DFT-PBEsol run on ilmenite-type CdSnO3, +0.8% [0001] uniaxial strain finished: strain-induced change in total energy = 0.255 meV per atom, axial stress under uniaxial loading (tensile positive) = 1.009 GPa
MACE-MPA-0 (machine-learned potential) run on NaVS2 (sodium vanadium sulfide) (C2/m, No. 12), (001) in-plane biaxial strain of +1.5% finished: strain-induced change in total energy = 1.639 meV per atom, mean in-plane stress σ∥ (positive = tensile) = 0.948 GPa
DFT-PBE run on In2GeHfO7 (Cm), +1.5% biaxial strain in the (001) plane finished: strain-induced change in total energy = 3.688 meV per atom, mean in-plane stress σ∥ (positive = tensile) = 2.635 GPa
MACE-MPA-0+D3(BJ) (machine-learned potential) run on ordered Sc2Hf0.5Zr0.5O5 (Amm2, No. 38), (001) in-plane biaxial strain of -1% finished: strain-induced change in total energy = 2.515 meV per atom, mean in-plane stress σ∥ (positive = tensile) = -2.969 GPa
MACE-MPA-0 (machine-learned potential) run on ordered PbZr0.5Ti0.5O3 (Pmm2, No. 25), (010) in-plane biaxial strain of +0.5% (remark: doubtful: it relaxed to a cell whose proportions differ from the given one's by over 8%) finished: strain-induced change in total energy = 0.266 meV per atom, mean in-plane stress σ∥ (positive = tensile) = 0.568 GPa
DFT-PBE run on LaYO3 (P3m1), +2.4% uniaxial strain along [1-100], other dimensions held finished: strain-induced change in total energy = 5.079 meV per atom, axial stress under uniaxial loading (tensile positive) = 4.658 GPa
PET-OMAD-S (machine-learned potential) run on MgZn2O3 (magnesium zinc oxide) (Cm, No. 8), (001) in-plane biaxial strain of +1.5% finished: strain-induced change in total energy = 2.764 meV per atom, mean in-plane stress σ∥ (positive = tensile) = 2.479 GPa
MACE-MPA-0 (machine-learned potential) run on FeNiO2 (C2/m), +1% biaxial strain in the (100) plane (remark: doubtful) finished: strain-induced change in total energy = 1.825 meV per atom, mean in-plane stress σ∥ (positive = tensile) = 2.851 GPa
PET-OMAD-S (machine-learned potential) run on cubic SrNbO3, -3% [001] uniaxial strain finished: strain-induced change in total energy = 13.30 meV per atom, axial stress under uniaxial loading (tensile positive) = -11.57 GPa
DFT-PBE run on intermetallic Mg2Pb (Fm-3m, No. 225), (001) in-plane biaxial strain of -0.75% finished: strain-induced change in total energy = 0.572 meV per atom, mean in-plane stress σ∥ (positive = tensile) = -0.466 GPa
SevenNet-l3i5 (machine-learned potential) run on Rb2ScAgCl6 (P4/mmm), +3% uniaxial strain along [110] finished: strain-induced change in total energy = 1.763 meV per atom, axial stress under uniaxial loading (tensile positive) = 0.614 GPa
MACE-MPA-0 (machine-learned potential) run on Ba2MnVSb4 (barium manganese vanadium antimonide) (I-4m2, No. 119), (001) in-plane biaxial strain of +3% (remark: not the ground state) finished: strain-induced change in total energy = 9.585 meV per atom, mean in-plane stress σ∥ (positive = tensile) = 1.580 GPa
MACE-MPA-0 (machine-learned potential) run on SnPt2SSe5, 2D form, uniaxial ΔL/L0 = +1% along the in-plane direction orthogonal to a shortest lattice vector finished: strain-induced change in total energy = 0.775 meV per atom, σ2D (uniaxial, tensile positive) = 0.619 N/m
PET-MAD-S 1.6 (machine-learned potential) run on ordered Mg0.5Zn0.5O (R3m, No. 160), (0001) in-plane biaxial strain of +1.6% finished: strain-induced change in total energy = 4.677 meV per atom, mean in-plane stress σ∥ (positive = tensile) = 3.995 GPa
PET-OMAD-S+D3(BJ) (machine-learned potential) run on MoSTe (R3m, No. 160), (0001) in-plane biaxial strain of -1.5% finished: strain-induced change in total energy = 7.618 meV per atom, mean in-plane stress σ∥ (positive = tensile) = -3.723 GPa
r2SCAN+D3(BJ) run on Te5Se7 (P1, No. 1), (001) in-plane biaxial strain of -1% (remark: doubtful: it relaxed to a cell whose proportions differ from the given one's by over 8%) finished: strain-induced change in total energy = 0.771 meV per atom, mean in-plane stress σ∥ (positive = tensile) = -0.404 GPa
DFT-PBEsol run on ordered Mg0.2Hg0.8Te (I-4m2, No. 119), +1.5% [110]/[001] shear strain finished: strain-induced change in total energy = 0.444 meV per atom, tangential stress = 0.278 GPa
PET-OMat-S+D3(BJ) (machine-learned potential) run on Sb2Se2Te (R-3m, No. 166), (0001) in-plane biaxial strain of +3% finished: strain-induced change in total energy = 9.012 meV per atom, mean in-plane stress σ∥ (positive = tensile) = 1.719 GPa
PET-OMAD-S (machine-learned potential) run on LaH2F (P6/mmm, No. 191), +2% strain along [11-20], no Poisson relaxation finished: strain-induced change in total energy = 1.750 meV per atom, axial stress under uniaxial loading (tensile positive) = 1.678 GPa
PET-OMat-S (machine-learned potential) run on ordered AgLiTa1.5Nb0.5O6 (R3, No. 146), (0001) in-plane biaxial strain of +1.6% finished: strain-induced change in total energy = 3.564 meV per atom, mean in-plane stress σ∥ (positive = tensile) = 2.913 GPa
PET-OMAD-S (machine-learned potential) run on intermetallic Pt2CuAl5 (Pm, No. 6), (010) plane strained biaxially by +3%, remaining dimensions unchanged (remark: doubtful: it relaxed to a cell whose proportions differ from the given one's by over 8%) finished: strain-induced change in total energy = 22.01 meV per atom, mean in-plane stress σ∥ (positive = tensile) = 7.481 GPa
DFT-r2SCAN run on NaBiTi2O6 (sodium bismuth titanium oxide) (R3, No. 146), +0.8% [0001] uniaxial strain finished: strain-induced change in total energy = 0.386 meV per atom, axial stress under uniaxial loading (tensile positive) = 1.306 GPa
PET-OMat-S (machine-learned potential) run on chalcopyrite ZnGeAs2, +1.5% strain along [001], no Poisson relaxation finished: strain-induced change in total energy = 1.472 meV per atom, axial stress under uniaxial loading (tensile positive) = 1.353 GPa
PET-OMat-S (machine-learned potential) run on TaWMo2Si8 (tantalum tungsten molybdenum silicide) (Pmmm, No. 47), (100) in-plane biaxial strain of +0.75% finished: strain-induced change in total energy = 1.883 meV per atom, mean in-plane stress σ∥ (positive = tensile) = 2.885 GPa
DFT-r2SCAN run on BiSbSeTe2, 2D form, uniaxial ΔL/L0 = +1.5% along the in-plane direction orthogonal to a shortest lattice vector finished: strain-induced change in total energy = 1.391 meV per atom, σ2D (uniaxial, tensile positive) = 0.967 N/m
PET-OMat-S+D3(BJ) (machine-learned potential) run on ordered AlP0.75As0.25 (P-4m2, No. 115), (001) in-plane biaxial strain of +2.25% finished: strain-induced change in total energy = 7.665 meV per atom, mean in-plane stress σ∥ (positive = tensile) = 2.586 GPa
DFT-PBE run on TaVO5 (tantalum vanadium oxide) (Pmn2_1, No. 31), (010) in-plane biaxial strain of +1.6% finished: strain-induced change in total energy = 6.232 meV per atom, mean in-plane stress σ∥ (positive = tensile) = 4.384 GPa
DFT-PBEsol run on YScSi2O7 (C2, No. 5), (100) in-plane biaxial strain of -0.8% finished: strain-induced change in total energy = 1.021 meV per atom, mean in-plane stress σ∥ (positive = tensile) = -1.534 GPa
rigid-ion Morse (force field) run on ordered Sn0.5Si0.5O2 (Cmmm, No. 65), -1% [100] uniaxial strain finished: strain-induced change in total energy = 1.021 meV per atom, axial stress under uniaxial loading (tensile positive) = -3.258 GPa
DFT-r2SCAN run on ordered Sn0.5Ge0.5Bi2Se4, 2D form, biaxial in-plane strain ε = +2.4% finished: strain-induced change in total energy = 6.832 meV per atom, average in-plane stress σ2D (+ tensile, − compressive) = 2.244 N/m
SevenNet-0+D3(BJ) (machine-learned potential) run on Pb2HfTiO6 (Pmm2), +1% biaxial strain in the (100) plane finished: strain-induced change in total energy = 1.748 meV per atom, mean in-plane stress σ∥ (positive = tensile) = 1.988 GPa
MACE-MPA-0 (machine-learned potential) run on MoFeB8 (molybdenum iron boride) (C2/m, No. 12), -2.25% strain along [010], no Poisson relaxation finished: strain-induced change in total energy = 5.547 meV per atom, axial stress under uniaxial loading (tensile positive) = -10.06 GPa